| Formula | Case | Functional | Remark | Result |
|---|---|---|---|---|
| In-Ga-Zn oxide (amorphous, 10:1:1 metal atomic ratio) | O atom (bonded to 2 In and 1 Ga; 2.71 Å from the defect) at an O vacancy with one H 2.5 Å away (charge -1; as H on metal; the missing O was bonded to 3 In and 1 Ga; the metals nearest to the vacant site are Ga at 1.6 Å, In at 2.1 Å, In at 2.2 Å, In at 2.4 Å and In at 3.6 Å) | r²SCAN | not checked against measurements; a learned potential made the glass; the structure isn't a minimum in HSE06; metals trap two of the electrons, and in HSE06 such forms are almost never as stable as charge +1; without the cell's charged background, about 0.2 eV higher per unit of positive charge; with the core hole its sign may differ | initial-state oxygen 1s core-electron binding energy minus its mean value in the film without defects 0.09 eV; defect-induced initial-state shift in the O 1s binding energy of the same atom -0.06 eV |
| amorphous In-Ga-Zn oxide (In:Ga:Zn = 3:2:1) | O atom (bonded to 3 Ga; 2.03 Å from the defect) at interstitial H (charge -1; as a hydroxyl; nearest metals In at 2.6 Å, In at 2.6 Å, Ga at 2.7 Å, In at 2.7 Å and Ga at 3.0 Å) | r²SCAN | not checked against measurements; a learned potential made the glass; it may ionize in a larger cell; metals trap two of the electrons, and in HSE06 such forms are almost never as stable as charge +1; without the cell's charged background, about 0.2 eV higher per unit of positive charge; with the core hole its sign may differ | initial-state oxygen 1s core-electron binding energy minus its mean value in the film without defects 0.31 eV; defect-induced initial-state shift in the O 1s binding energy of the same atom -0.01 eV |
| amorphous In-Zn oxide (In:Zn = 1:2) | O atom (bonded to 1 In and 3 Zn; 3.43 Å from the defect) at interstitial H (charge -1; as a hydroxyl; nearest metals Zn at 2.5 Å, Zn at 2.7 Å, In at 2.8 Å, Zn at 2.8 Å and In at 3.1 Å) | r²SCAN | not checked against measurements; a learned potential made the glass; it may ionize in a larger cell; metals trap two of the electrons, and in HSE06 such forms are almost never as stable as charge +1; includes a lasting rearrangement of the glass; without the cell's charged background, about 0.2 eV higher per unit of positive charge; with the core hole its sign may differ | initial-state oxygen 1s core-electron binding energy minus its mean value in the film without defects 0.00 eV; defect-induced initial-state shift in the O 1s binding energy of the same atom 0.03 eV |
| amorphous In-Ga-Zn oxide (In:Ga:Zn = 1:2:1) | O atom (bonded to 1 In and 2 Ga; 3.58 Å from the defect) at interstitial H (charge +1; as a hydroxyl; nearest metals Ga at 2.4 Å, Ga at 2.5 Å, In at 2.6 Å, Ga at 2.7 Å and In at 3.0 Å) | r²SCAN | not checked against measurements; a learned potential made the glass; without the cell's charged background, about 0.2 eV higher per unit of positive charge; with the core hole its sign may differ | initial-state oxygen 1s core-electron binding energy minus its mean value in the film without defects 0.50 eV; defect-induced initial-state shift in the O 1s binding energy of the same atom 0.16 eV |
| amorphous In-Ga mixed oxide with a molar In-to-Ga ratio of 1:5 | O atom (bonded to 1 In and 2 Ga; 3.93 Å from the defect) at interstitial H (charge -1; as a hydroxyl; nearest metals Ga at 2.4 Å, Ga at 2.5 Å, In at 2.6 Å, Ga at 3.0 Å and Ga at 3.1 Å) | r²SCAN | not checked against measurements; a learned potential made the glass; metals trap two of the electrons, and in HSE06 such forms are almost never as stable as charge +1; without the cell's charged background, about 0.2 eV higher per unit of positive charge; with the core hole its sign may differ | initial-state oxygen 1s core-electron binding energy minus its mean value in the film without defects -0.04 eV; defect-induced initial-state shift in the O 1s binding energy of the same atom 0.00 eV |
| In-Ga-Zn oxide (amorphous, 3:1:2 metal atomic ratio) | O atom (bonded to 3 In and 1 Zn; 2.79 Å from the defect) at an O vacancy (charge 0; the missing O was bonded to 4 In; nearest metals In at 2.0 Å, In at 2.1 Å, In at 2.2 Å, In at 2.6 Å and Ga at 3.5 Å) | r²SCAN | not checked against measurements; a learned potential made the glass; includes a lasting rearrangement of the glass; with the core hole its sign may differ | initial-state oxygen 1s core-electron binding energy minus its mean value in the film without defects 0.11 eV; defect-induced initial-state shift in the O 1s binding energy of the same atom 0.22 eV |
| In-Ga-Zn oxide (amorphous, 1:1:4 metal atomic ratio) | O atom (bonded to 2 Ga and 1 Zn; 2.88 Å from the defect) at an O vacancy (charge 0; the missing O was bonded to 1 Ga and 2 Zn; nearest metals Ga at 1.5 Å, Zn at 1.7 Å, Zn at 2.2 Å, Zn at 3.1 Å and Zn at 3.2 Å) | r²SCAN | not checked against measurements; a learned potential made the glass; with the core hole its sign may differ | initial-state oxygen 1s core-electron binding energy minus its mean value in the film without defects 0.04 eV; defect-induced initial-state shift in the O 1s binding energy of the same atom -0.23 eV |
| In-Ga-Zn oxide (amorphous, 3:1:1 metal atomic ratio) | O atom (bonded to 4 In; 2.97 Å from the defect) at interstitial H (charge -1; as a hydroxyl; nearest metals Zn at 2.5 Å, In at 2.6 Å, In at 2.6 Å, Ga at 2.6 Å and In at 2.9 Å) | r²SCAN | not checked against measurements; a learned potential made the glass; metals trap two of the electrons, and in HSE06 such forms are almost never as stable as charge +1; includes a lasting rearrangement of the glass; without the cell's charged background, about 0.2 eV higher per unit of positive charge; with the core hole its sign may differ | initial-state oxygen 1s core-electron binding energy minus its mean value in the film without defects 0.06 eV; defect-induced initial-state shift in the O 1s binding energy of the same atom -0.06 eV |
| amorphous Ga-Zn mixed oxide with a molar Ga-to-Zn ratio of 1:1 | O atom (bonded to 1 Ga and 2 Zn; 3.13 Å from the defect) at interstitial H (charge -1; as a hydroxyl; nearest metals Ga at 2.3 Å, Zn at 2.4 Å, Zn at 2.6 Å, Zn at 2.7 Å and Zn at 2.9 Å) | r²SCAN | not checked against measurements; a learned potential made the glass; metals trap two of the electrons; without the cell's charged background, about 0.2 eV higher per unit of positive charge; with the core hole its sign may differ | initial-state oxygen 1s core-electron binding energy minus its mean value in the film without defects -0.26 eV; defect-induced initial-state shift in the O 1s binding energy of the same atom 0.10 eV |
| amorphous In-Ga-Zn oxide (In:Ga:Zn = 1:1:2) | O atom (bonded to 1 In, 1 Ga and 2 Zn; 3.27 Å from the defect) at an O vacancy (charge 0; the missing O was bonded to 1 Ga and 2 Zn; nearest metals Zn at 1.6 Å, Ga at 1.6 Å, Zn at 2.1 Å, Zn at 3.3 Å and Ga at 3.3 Å) | r²SCAN | not checked against measurements; a learned potential made the glass; includes a lasting rearrangement of the glass; with the core hole its sign may differ | initial-state oxygen 1s core-electron binding energy minus its mean value in the film without defects -0.15 eV; defect-induced initial-state shift in the O 1s binding energy of the same atom -0.05 eV |
| In-Ga-Zn oxide (amorphous, 1:4:1 metal atomic ratio) | O atom (bonded to 1 In and 2 Ga; 2.83 Å from the defect) at an O vacancy (charge +2; the missing O was bonded to 1 In, 2 Ga and 1 Zn; nearest metals Ga at 1.9 Å, Zn at 2.2 Å, In at 2.3 Å, Ga at 2.4 Å and Ga at 3.5 Å) | r²SCAN | not checked against measurements; a learned potential made the glass; includes a lasting rearrangement of the glass; without the cell's charged background, about 0.2 eV higher per unit of positive charge; with the core hole its sign may differ | initial-state oxygen 1s core-electron binding energy minus its mean value in the film without defects 0.24 eV; defect-induced initial-state shift in the O 1s binding energy of the same atom 0.20 eV |
| amorphous Ga-Zn mixed oxide with a molar Ga-to-Zn ratio of 2:1 | O atom (of a hydroxyl; neighbours Ga at 1.87 Å (which has 4 O), Ga at 1.96 Å (3 O); H at 0.969 Å; 0.97 Å from the defect) at an O vacancy holding two H (charge +2; as one H on metal and a hydroxyl; the missing O was bonded to 2 Ga and 1 Zn; nearest metals Ga at 1.8 Å, Ga at 1.9 Å, Zn at 3.2 Å, Ga at 3.4 Å and Ga at 3.5 Å) | r²SCAN | not checked against measurements; a learned potential made the glass; without the cell's charged background, about 0.2 eV higher per unit of positive charge; with the core hole its sign may differ | initial-state oxygen 1s core-electron binding energy minus its mean value in the film without defects 1.13 eV; defect-induced initial-state shift in the O 1s binding energy of the same atom 1.44 eV |
| a-InGaZnO₄ | O atom (bonded to 3 In and 1 Zn; 3.11 Å from the defect) at an O vacancy holding one H (charge -1; as H on metal; the missing O was bonded to 1 In and 2 Ga; nearest metals Ga at 1.7 Å, Ga at 1.8 Å, In at 2.4 Å, Zn at 2.8 Å and Zn at 3.2 Å) | r²SCAN | not checked against measurements; a learned potential made the glass; metals trap two of the electrons, and in HSE06 such forms are almost never as stable as charge +1; without the cell's charged background, about 0.2 eV higher per unit of positive charge; with the core hole its sign may differ | initial-state oxygen 1s core-electron binding energy minus its mean value in the film without defects -0.46 eV; defect-induced initial-state shift in the O 1s binding energy of the same atom -0.19 eV |
| amorphous In-Zn mixed oxide with a molar In-to-Zn ratio of 2:1 | O atom (neighbours In at 2.06 Å (which has 5 O), In at 2.09 Å (6 O), In at 2.15 Å (6 O)), melt-quench model no. 7, without defects | r²SCAN | not checked against measurements; a learned potential made the glass | initial-state oxygen 1s core-electron binding energy minus its mean value in the film without defects -0.17 eV |
| amorphous In-Ga-Zn oxide (In:Ga:Zn = 1:3:6) | O atom (bonded to 2 Ga and 1 Zn; 2.70 Å from the defect) at an O vacancy holding one H (charge +1; as H on metal; the missing O was bonded to 1 Ga and 3 Zn; nearest metals Zn at 1.6 Å, Ga at 2.3 Å, Zn at 2.5 Å, Ga at 3.0 Å and Zn at 3.2 Å) | r²SCAN | not checked against measurements; a learned potential made the glass; without the cell's charged background, about 0.2 eV higher per unit of positive charge; with the core hole its sign may differ | initial-state oxygen 1s core-electron binding energy minus its mean value in the film without defects 0.19 eV; defect-induced initial-state shift in the O 1s binding energy of the same atom -0.05 eV |
| amorphous Ga-Zn mixed oxide with a molar Ga-to-Zn ratio of 5:1 | O atom (bonded to 2 Ga and 1 Zn; 3.80 Å from the defect) at an O vacancy with one H 2.4 Å away (charge -1; as H on metal; the missing O was bonded to 2 Ga and 1 Zn; the metals nearest to the vacant site are Ga at 1.5 Å, Zn at 1.7 Å, Ga at 2.1 Å, Ga at 2.6 Å and Ga at 2.9 Å) | r²SCAN | not checked against measurements; a learned potential made the glass; metals trap two of the electrons; without the cell's charged background, about 0.2 eV higher per unit of positive charge; with the core hole its sign may differ | initial-state oxygen 1s core-electron binding energy minus its mean value in the film without defects -0.26 eV; defect-induced initial-state shift in the O 1s binding energy of the same atom -0.10 eV |